We ran DFT (r2SCAN) on the neutral point defect V_Tm in cubic TmNi₄In (space group F4̄3m, No. 216) (24-atom cell) (remark: doubtful) and found that its DOS near EF (about ±0.4 eV) is 1.098 states/eV per atom and its total spin magnetic moment of the cell is 7.917 Bohr magnetons. When the neutral point defect V_Mg (8-fold site) in triclinic Mg₁₀LaPd₂ (space group P1̄, No. 2) (26-atom cell) is calculated with mBEEF, the DOS near EF (about ±0.4 eV) is 0.486 states/eV per atom. We ran r²SCANh on the neutral point defect Fᵢ in monoclinic SrCrF₅ (space group C2/c, No. 15) (28-atom cell) and found that its calculated largest Eg near the Fermi energy is 2.606 eV, its calculated HOMO-LUMO gap is 0.494 eV, its total spin magnetic moment of the cell is 11 Bohr magnetons and its largest on-site spin moment is 2.538 Bohr magnetons. When the neutral point defect V_P in tetragonal In₂PBi (space group I4̄2d, No. 122) (32-atom cell, from the pure elements) is calculated with DFT-LDA (remark: doubtful: it includes the strain energy of another functional's geometry), the defect formation energy is 2.18 eV. When the (11-20) surface of CsInVCl6 (space group P312) (6.5 Å film) is calculated with DFT (r2SCAN) (remark: not the ground state), the avg. NN distance rNN is 2.505 Å, the height difference between the highest and lowest nuclei in the film is 6.597 Å and the separation of the closest pair of atoms is 2.329 Å. We ran DFT-LDA on orthorhombic Ir₂Pt(001) (space group Cmcm, No. 63) (9.6 Å film) and found that its vacuum work function is 5.96 eV. We ran DFT (PBEsol) on the point defect Si_In (4-fold site) in tetragonal Ba₂AuIn₃Al₄ (space group P4̄m2, No. 115) (6.67% Si) and found that its cell parameter a is 4.653 Å, its c-axis lattice parameter is 11.33 Å, its average distance from the impurity site to the 4 nearest atoms is 2.533 Å and its change in cell volume per atom is -0.919 %. When In substituting for Pb (9-fold site) in Sr5Pb3F (space group Fmmm) (1 in 12) is calculated with r²SCAN+SOC (remark: doubtful: it includes the strain energy of another functional's geometry), the substitution energy is 0.73 eV.